Simulation summary

[r2SCAN+rVV10] BaAg2SiTe2Se2 in C2, no. 5: 11 component of the elastic stiffness tensor in Voigt notation = 41.2 GPa, 12 component of the elastic stiffness tensor in Voigt notation = 23.6 GPa, 13 component of the elastic stiffness tensor in Voigt notation = 14.5 GPa, 22 component of the elastic stiffness tensor in Voigt notation = 81.7 GPa, 23 component of the elastic stiffness tensor in Voigt notation = 37.6 GPa, 33 component of the elastic stiffness tensor in Voigt notation = 51.1 GPa
[r²SCAN] La2Co3RuAs4 in P-4m2: 11 component of the elastic stiffness tensor in Voigt notation = 228 GPa, 12 component of the elastic stiffness tensor in Voigt notation = 74.5 GPa, 13 component of the elastic stiffness tensor in Voigt notation = 92.9 GPa, 33 component of the elastic stiffness tensor in Voigt notation = 219 GPa, 44 component of the elastic stiffness tensor in Voigt notation = 85.7 GPa, 66 component of the elastic stiffness tensor in Voigt notation = 59.3 GPa
[r²SCAN] Ba2RhAg in P21/m: 11 component of the elastic stiffness tensor in Voigt notation = 39.9 GPa, 12 component of the elastic stiffness tensor in Voigt notation = 23.9 GPa, 13 component of the elastic stiffness tensor in Voigt notation = 18.5 GPa, 22 component of the elastic stiffness tensor in Voigt notation = 43.9 GPa, 23 component of the elastic stiffness tensor in Voigt notation = 23.0 GPa, 33 component of the elastic stiffness tensor in Voigt notation = 50.3 GPa
[r²SCAN] Cr6CN3 in P1: 24 component of the elastic stiffness tensor in Voigt notation = -22.8 GPa, 25 component of the elastic stiffness tensor in Voigt notation = 7.3 GPa, 26 component of the elastic stiffness tensor in Voigt notation = 8.1 GPa, 34 component of the elastic stiffness tensor in Voigt notation = -20.5 GPa, 35 component of the elastic stiffness tensor in Voigt notation = 14.2 GPa, 36 component of the elastic stiffness tensor in Voigt notation = 5.5 GPa
[r²SCAN] MnAg2Au6 in C2/m: 44 component of the elastic stiffness tensor in Voigt notation = 47.1 GPa, 55 component of the elastic stiffness tensor in Voigt notation = 27.2 GPa, 66 component of the elastic stiffness tensor in Voigt notation = 44.3 GPa, 15 component of the elastic stiffness tensor in Voigt notation = 8.5 GPa, 25 component of the elastic stiffness tensor in Voigt notation = -1.0 GPa, 35 component of the elastic stiffness tensor in Voigt notation = -6.7 GPa
[r²SCAN] Ti5NbZn4 in P4/mmm, no. 123: 11 component of the elastic stiffness tensor in Voigt notation = 129 GPa, 12 component of the elastic stiffness tensor in Voigt notation = 112 GPa, 13 component of the elastic stiffness tensor in Voigt notation = 99.2 GPa, 33 component of the elastic stiffness tensor in Voigt notation = 161 GPa, 44 component of the elastic stiffness tensor in Voigt notation = 76.9 GPa, 66 component of the elastic stiffness tensor in Voigt notation = 97.3 GPa
[r²SCAN] CuCoPtS4 in Imma, no. 74: 11 component of the elastic stiffness tensor in Voigt notation = 197 GPa, 12 component of the elastic stiffness tensor in Voigt notation = 72.5 GPa, 13 component of the elastic stiffness tensor in Voigt notation = 81.6 GPa, 22 component of the elastic stiffness tensor in Voigt notation = 201 GPa, 23 component of the elastic stiffness tensor in Voigt notation = 87.5 GPa, 33 component of the elastic stiffness tensor in Voigt notation = 191 GPa
[r²SCAN] LiIrF6 in R-3: 15 component of the elastic stiffness tensor in Voigt notation = 1.6 GPa